DFT-PBEsol predicts that HfO2:La (Pca2₁, 6.25% cation-site substitution, 1.56% of O sites vacant for charge balance) ((111)-oriented film, ε = 0% (biaxial), one Hf30La2O63 special quasirandom structure, monodomain, x1 along the long cell axis, x3 along P referenced to fluorite) (remark: not checked against measurements) has a second-order elastic constant C11 of 352 GPa, a second-order elastic constant C22 of 362 GPa, a second-order elastic constant C33 of 364 GPa, a second-order elastic constant C23 of 124 GPa, a second-order elastic constant C13 of 112 GPa and a second-order elastic constant C12 of 139 GPa.
CCSD(T)//ωB97X-D3(BJ) predicts that the gas-phase dissociative electron attachment e⁻ + In(allyl)Me → InMe + allyl⁻ (remark: not checked against measurements) has a thermochemical reaction threshold ΔE(0 K) of 0.03 eV.
vdW-DF2 predicts that H2S adsorbed on bare Ni(100) (coverage 1.04 per nm², reacted: split into S (on Ni) and 2 × H (on Ni), 2 S-H bonds opened) (remark: the same calculation in r2SCAN+rVV10 missed its lab check; other products may be lower) has an adsorption energy with surface reaction, referenced to the gas-phase molecule (exothermic negative) of -2.44 eV.
HISS + transition-state theory with a kT/h prefactor predicts that an unsaturated bond on a Ga atom bonded to three N atoms, close to the interface of SiO2 on the polar faces of GaN (0.7 Å into the GaN from interface 1, the Ga face, (0001), of GaN against SiO2, total charge 0, reaction: Ga-H + H′2 → Ga-H′ + HH′) (remark: one path at one site in one model; an end point may not be fully relaxed; more than one step, with one saddle converged; not checked against measurements) has a common logarithm of the forward rate coefficient in s⁻¹, with zero-point correction, at 125 °C of 3.9 and a common logarithm of the forward rate coefficient in s⁻¹, with zero-point correction, at 400 °C of 7.8.
HSE06//r2SCAN+rVV10 gives the reaction O(surface) + Cl2(g) → 2 Cl(surface) + 1/2 O2(g) on initially bare rutile SnO2(110), after replacing 3.1 O per nm² by 2 Cl each (1.29 nm² cell) (remark: not checked against measurements; sensitive to the slab's thickness) an integral reaction energy at this coverage, averaged from zero coverage of -1.09 eV.
scalar-relativistic r2SCAN gives a free pair of neutral iron and thallium atoms (lowest-energy electronic solution found) a highest occupied orbital eigenvalue ε_H at 0.35 Å of -2.21 eV, a highest occupied orbital eigenvalue ε_H at 0.4 Å of -2.55 eV, a highest occupied orbital eigenvalue ε_H at 0.45 Å of -3.29 eV, a highest occupied orbital eigenvalue ε_H at 0.5 Å of -4.82 eV, a highest occupied orbital eigenvalue ε_H at 0.6 Å of -5.17 eV and a highest occupied orbital eigenvalue ε_H at 0.7 Å of -4.76 eV.
ωB97M-V//ωB97X-D3(BJ) predicts that the gas-phase dissociation MoCp2⁺ → MoCp + Cp⁺ (remark: not checked against measurements) has a dissociation energy at 0 K of 7.89 eV.
r2SCAN molecular dynamics gives the recoil ejection of Cl from the surface of HCl/Si(100) at a coverage of 5.1 HCl per nm² (starting from the clean p(2×2) buckled-dimer surface) (5.14 eV Cl recoil perpendicular to and away from the surface, outermost site, 1 Cl–Si surface bond, cell area 1.18 nm², 0 K, one run) a spin moment inside the atomic spheres of the chlorine at 10.11 fs of 0.00 μB, a spin moment inside the atomic spheres of the chlorine at 22.4 fs of 0.00 μB, a spin moment inside the atomic spheres of the chlorine at 35.6 fs of 0.00 μB, a spin moment inside the atomic spheres of the chlorine at 55.4 fs of 0.36 μB and a spin moment inside the atomic spheres of the chlorine at 79.6 fs of 0.46 μB.
r2SCAN+rVV10 predicts that H2 adsorbed on Cu(100), with half a layer of Cl in fourfold hollows (c(2×2)) (slab cell with a surface area of 1.01 nm²) has an adsorption-induced change in cell dipole moment, positive with the positive end outward of 0.00 e Å, a ΔΦ of 0.00 eV, a ZPE correction to the adsorption energy of 0.03 eV and a harmonic-limit adsorption entropy at 250 °C, 1 bar of -49 J/(mol K).
RPBE ΔSCF on r2SCAN+rVV10 geometries predicts that an F atom (bonded to C, and to Ir of the surface) of intact adsorbed hexafluorobutadiene on Ir(111)-(2×2) with 0.25 ML of O in fcc sites (0.98 nm⁻² coverage) (remark: not checked against measurements; at best metastable, as a reacted form is lower; a bond of the surface opens) has a ΔE_B(F 1s) vs. C4F6(g) (F bound to C, 1.31 Å from its heavy neighbor) after adding the work function Φ of the adsorbate-free surface of -4.27 eV.
DFT-r2SCAN predicts that one impact of a neutral 6.8 eV Xe atom on pristine platinum (111) surface (snapshot at maximum force on the projectile, 30° off normal, 0 K slab, initial line of flight 1.38 and 1.86 Å from two outermost-layer Pt atoms) (remark: not checked against measurements; one trajectory, not a mean) has a system potential energy measured from that of the unperturbed target and the free projectile of 3.15 eV.
HSE06 on r2SCAN+rVV10 geometries gives the tetragonal polymorph of HfO2 (P42/nmc) (coherent with the (101) plane of the polar phase at -2% biaxial strain, in its own most stable orientation) (remark: not checked against measurements) a theoretical band gap E_g of 6.3 eV.
HSE06 (partly with r2SCAN force constants) + T-matrix and Boltzmann transport gives a Sb_Ga center in α-Ga2O3 (R-3c, rhombohedral) (charge q = 0, n_def = 1×10²⁰ cm⁻³) (remark: the same calculation in r2SCAN missed its lab check) a mean defect-induced phonon scattering rate at 1.5 THz of 1.7 ns⁻¹, a mean defect-induced phonon scattering rate at 2 THz of 6.3 ns⁻¹, a mean defect-induced phonon scattering rate at 3 THz of 110 ns⁻¹, a mean defect-induced phonon scattering rate at 4 THz of 100 ns⁻¹, a mean defect-induced phonon scattering rate at 6 THz of 62 ns⁻¹ and a mean defect-induced phonon scattering rate at 8 THz of 120 ns⁻¹.
scalar-relativistic CCSD(T) predicts that a free pair of neutral sodium and gold atoms (lowest-lying state found, central collision (b = 0), energy in the centre-of-mass frame) (remark: not checked against measurements) has a classical turning point at 1 eV of 1.831 Å, a classical turning point at 3 eV of 1.724 Å, a classical turning point at 10 eV of 1.522 Å, a classical turning point at 100 eV of 1.016 Å, a classical turning point at 300 eV of 0.772 Å and a classical turning point at 1000 eV of 0.544 Å.
LAK on r2SCAN geometries predicts that an O atom (bonded to 3 In; to 4 In without the defect; 2.63 Å from the defect) at interstitial H (charge -1; as a hydroxyl; nearest metals In at 2.6 Å, Zn at 2.6 Å, In at 2.7 Å, In at 2.8 Å and Zn at 2.9 Å) in non-crystalline In–Ga–Zn oxide with [In]:[Ga]:[Zn] = 10:1:1 (remark: such values missed their lab check; a learned potential made the glass; it may ionize in a larger cell; metals trap two of the electrons, and in HSE06 such forms are almost never as stable as charge +1) has an electric quadrupole coupling constant C_Q of the O-17 nucleus of 4.60 MHz.
r2SCAN+rVV10 gives a cell of 16 MgO formula units in the NaCl structure with 2 Be substituting for Mg (lowest arrangement found, stress-free, space group Cc, pseudocubic axes a ≤ b ≤ c) (remark: this method missed its lab check) a soft phonon frequency for polarization along a of 410 cm⁻¹, a frequency of the soft mode polarized along b of 364 cm⁻¹, a soft-mode frequency (E ∥ c) of 368 cm⁻¹, a relative contribution of the soft mode to the lattice dielectric constant along a of 0.32, a fractional soft-mode contribution to ε_ion along b of 0.13 and a proportion of the ionic dielectric response along c arising from the soft phonon of 0.14.
transition-state theory on r2SCAN+rVV10 predicts that (ethylcyclopentadienyl)(pyrrolyl)ruthenium adsorbed on Cu2O(100) with 5.6 bridging OH per nm² (a model of copper's native oxide) (1.43 nm² cell, gas at 10 Pa) (remark: not checked against measurements) has a log₁₀ of the equilibrium fractional surface coverage of the undissociated molecule at 250 °C, reactions excluded of -3.5.
transition-state theory on ωB97M-V//r2SCAN+rVV10 gives the reaction O-H* + Mo(NtBu)2(NMe2)2 → O-Mo(NtBu)2(NMe2)* + HNMe2 (Mo(NtBu)2(NMe2)2 = bis(tert-butylimido)bis(dimethylamido)molybdenum) at a full inhibitor layer of butylphosphonic acid (bound by BuPO3H2 + OH* → PC4H10O3* + H2O; 5.4 per nm²) on amorphous Al2O3 with 7.2 OH/nm² (cell footprint 1.11 nm², gas pressure set to 10 Pa) (remark: not checked against measurements; crowded by its periodic images; from a constrained structure, not a true saddle; one patch of a glass that a learned potential made; the final products' energy is unknown; the reference layer relaxed to a lower form; the slab has a lower form; with estimated vibrations) a log10(r_net / s⁻¹) per site at 150 °C, competing reactions neglected of -205.6, a log10(r_net / s⁻¹) per site at 250 °C, competing reactions neglected of -167.4 and a log10(r_net / s⁻¹) per site at 350 °C, competing reactions neglected of -141.4.
DFT-r2SCAN gives an In atom (neighbours O at 2.01, 2.02, 2.10 and 2.24 Å; nearest metal Zn at 3.09 Å; 2.17 Å from the defect) at an O vacancy (charge +2; the missing O was bonded to 2 In and 1 Ga; nearest metals In at 2.2 Å, Ga at 2.3 Å, In at 2.4 Å, In at 3.3 Å and Ga at 3.6 Å) in low-density amorphous structure of InGaZnO4 at 5.53 grams per cubic centimetre (remark: such values missed their lab check, which had only other elements; a learned potential made the glass) an indium-115 quadrupolar coupling C_Q of 400 MHz and an asymmetry η_Q of the quadrupole coupling tensor of 0.70.
DFT-HSE06 predicts that a V_Zn center in wurtzite ZnO (μ_tot(q = -1) = 1 μB, μ_tot(q = -2) = 0 μB) (remark: such energies were too low in their lab check) has an E_em for electron capture at q = -1 (vertical, if radiative) of 0.58 eV, a vertical excitation energy from the defect level to the CBM, initial charge state -2 of 1.98 eV, a photon energy of vertical emission on hole capture at charge -2, if radiative of 0.57 eV and an E_abs for hole photoemission to the valence band from q = -1 (vertical) of 1.96 eV.
TASK on r2SCAN geometries gives Si3Ge (P-4m2) with P on 6.25% of the Ge sites (7.5×10²⁰ cm⁻³) (ordered alloy, periodic array of neutral dopants, at the undoped r2SCAN lattice, no spin-orbit coupling) (remark: not checked against measurements) a VBM energy of the doped crystal relative to the pristine VBM, after alignment at the host cores of -0.070 eV, a Bloch character retained by the valence band edge of 98 %, a VBM weight on P of 1.4 %, a change in CBM energy due to doping, with the host atom cores as reference of -0.096 eV, a CBM spectral weight of 98 % and an atom-projected weight of P at the conduction band edge E_C of 4.0 %.
r2SCAN+rVV10 gives the reaction Si-F + H2 → Si-H + HF of one molecule with one Si-F bond in FSG (SiOF) with 7 at.% F (modeled as Si36F8O68) (local geometry of one 1.59 Å bond selected for an energetically low transition state: target Si 1.59 Å from its F and 1.60, 1.60 and 1.62 Å from its three O, outgoing F linked to 1 Si) (remark: this method missed its lab check on reaction energies; the glass is a bond-switching model) a ΔG_r (byproduct removed to the gas phase, T = 25 °C, p_i = 1 bar for every gas) of 1.53 eV, a ΔG_r (byproduct removed to the gas phase, T = 400 °C, p_i = 1 bar for every gas) of 1.45 eV and a ΔG_r (byproduct removed to the gas phase, T = 900 °C, p_i = 1 bar for every gas) of 1.37 eV.
transition-state theory on HSE06-D3(BJ)//r2SCAN+rVV10 gives the reaction O-H* + Ru(EtCp)(NC4H4) → O-Ru(EtCp)* + pyrrole (Ru(EtCp)(NC4H4) = (ethylcyclopentadienyl)(pyrrolyl)ruthenium) at a full inhibitor layer of bis(dimethylamino)dimethylsilane (bound by SiMe2(NMe2)2 + H* → SiC4H12N* + C2H7N; 0.7 per nm²) on methylated a-SiO2 representing SiOCH, with surface densities of 2.8 nm⁻² for Si-CH3 and 1.4 nm⁻² for OH (cell footprint 1.45 nm², gas pressure set to 10 Pa) (remark: not checked against measurements; one patch of a glass that a learned potential made; the slab may have a lower form; with estimated vibrations) an Arrhenius activation energy of the gaseous product's desorption step, 250 °C of 0.63 eV and a log10 of the desorption rate constant of the gaseous product in s⁻¹ at 250 °C of 11.4.
rev-vdW-DF2 predicts that CH2CNC adsorbed on Ru(10-15) (remark: this method missed its lab check) has an energy of formation from CH4(g), NH3(g) and H2(g) of 3.25 eV.
DFT-PBEsol predicts that RP-phase Ba2HfO4 ((001) layer, -2% equibiaxial strain, I4/mmm monodomain, Ruddlesden-Popper aristotype axes a ≤ b, constant-strain conditions at 0 K) (remark: not checked against measurements) has an average static permittivity ⟨ε_s⟩ of 27.6, a total (electronic + ionic) out-of-plane dielectric constant of 22.6, a total (electronic + ionic) dielectric constant along a of 30.1, a static dielectric constant along b of 30.1 and a static dielectric tensor component ε_cc of 22.6.
ωB97X-D3(BJ) predicts that gaseous IrCp(C4H6)⁺ (doublet, cation of: (butadiene)(cyclopentadienyl)iridium) has a Hirshfeld atomic charge of Ir of 0.30 e, a net Hirshfeld charge on the C₅H₅ ligand of 0.38 e, a Hirshfeld charge on the butadiene ligand of 0.32 e, a Hirshfeld spin density on Ir of 0.52, a sum of Hirshfeld atomic spin populations over the Cp ligand of 0.21 and a Hirshfeld spin population on the butadiene ligand of 0.27.
scalar-relativistic r2SCAN predicts that a free pair of neutral potassium and manganese atoms (screened-to-unscreened ratio of the internuclear potential, for the lowest state found) (remark: not checked against measurements) has a screening function at r = 1.1 Å of 0.00760, a screening function at r = 1.2 Å of 0.00556, a screening function at r = 1.3 Å of 0.00404, a screening function at r = 1.4 Å of 0.00296, a screening function at r = 1.5 Å of 0.00221 and a screening function at r = 1.6 Å of 0.00168.
PBE0-D3(BJ)//ωB97X-D3(BJ) predicts that ion-pair production in the gas phase (e + CS2 → CS⁺ + S⁻ + e) (remark: not checked against measurements) has a thermochemical reaction threshold ΔE(0 K) of 14.15 eV.
DFT-r2SCAN predicts that the complex of substitutional Cu_Al with off-centre F_Al in cubic Al (Fm-3m, cubic) (108-site supercell, pair separation 2.40 Å, lattice-site separation 2.82 Å, no common host neighbors, F coordinated by 2 Al) has a closest F-Al contact of 1.85 Å and an off-center displacement of F of 1.48 Å.
harmonic transition-state theory on RPBE//rev-vdW-DF2 predicts that Cl transfer from Al(N(CH3)2)2Cl* to the Al/Ir-terminated IrAl(110) surface to give Al(N(CH3)2)2* and Cl* has a log10 of the forward rate constant in s⁻¹ at 200 °C of 5.8, a log10 of the forward rate constant in s⁻¹ at 300 °C of 7.2, a log10 of the forward rate constant in s⁻¹ at 400 °C of 8.1, a log₁₀(k_−1/s⁻¹), reverse step, per site with θ = 1 for each reacting adsorbate, T = 300 °C of 8.7 and a log₁₀ of the surface reaction probability per collision from the gas phase at 300 °C of -1.8.
rev-vdW-DF2 gives an ordered monolayer of the thiol C12H26S (R-SH → RS* + H*, R = dodecyl, H* on a surface anion) on bare GaN(10-10) (3.04 molecules per nm², 1 per cell) (remark: not checked against measurements) a ΔE_rxn per molecule (vs uncoated surface + gas, negative if favourable) of -3.63 eV and a reaction energy per unit area relative to the uncoated surface and gas-phase molecules (negative = favorable) of -11.0 eV/nm².
r2SCAN + transition-state theory with r2SCAN vibrations predicts that tetragonal Mo5Si3 (I4/mcm, tetragonal) (stoichiometric composition) (remark: this method missed its lab check on diffusion in compounds; a lower path may exist) has an activation energy for net-transport (non-tracer) diffusion of Si along the c axis at 300 °C of 2.51 eV, a lg D of Si parallel to c at 100 °C, mass-transport diffusivity rather than tracer diffusivity, D in cm² s⁻¹ of -36.2, a lg D of Si parallel to c at 300 °C, mass-transport diffusivity rather than tracer diffusivity, D in cm² s⁻¹ of -24.4, a lg D of Si parallel to c at 400 °C, mass-transport diffusivity rather than tracer diffusivity, D in cm² s⁻¹ of -21.1, a D_0 of Si for net transport (not tracer), ∥ c of 0.004 cm²/s and a c-axis diffusion activation volume of Si for net transport, not tracer diffusion of 0.86 atomic volumes.